With r2SCAN+rVV10//rev-vdW-DF2, we obtain for the reaction H2O* + O* → 2 OH* on Hf/N-terminated HfN(100) (remark: not checked against measurements) a reaction energy for separately adsorbed reactants and products of -1.63 eV.

With r2SCAN+rVV10//rev-vdW-DF2, we obtain for the elementary step SiBr2Cl* + * → SiBrCl* + Br* on Mo5Si3(110) with Si termination (remark: the same calculation in rev-vdW-DF2 missed its lab check; the saddle has no imaginary mode on a rigid slab; the saddle is mainly another motion than the bond's breaking) an activation barrier relative to the adsorbed reactant of 0.21 eV.